Computed values

| Compound | Case | Theory | Remark | Reaction energy of the ligand's uptake [eV] |
|---|---|---|---|---|
| bare amorphous Al2O3 | reaction Al(CH3COO)* + CH3COOH(g) → Al(CH3COO)2* + H* (on O) at a top Al atom (originally bonded to 3 O), 1.11 nm² cell | r2SCAN+rVV10 | not checked against measurements; one patch of a glass that a learned potential made | -2.87 |
| chlorine-terminated m-HfO2(-111) with a Cl surface density of 9.2 nm⁻² | reaction Hf* + Cl* + H2(g) → HfH* + HCl(g) at a top Hf atom (originally bonded to 4 O and 3 Cl), periodic surface cell, 1.31 nm² in area | r2SCAN+rVV10 | not checked against measurements; includes the strain of a crowded layer; may include a rearrangement of the surface | 0.78 |
| amorphous AlF3 | reaction Al* + F* + H2(g) → AlH* + HF(g) at a top Al atom (originally bonded to 5 F), 1.39 nm² cell | r2SCAN+rVV10 | not checked against measurements; one site of one small amorphous model | 1.81 |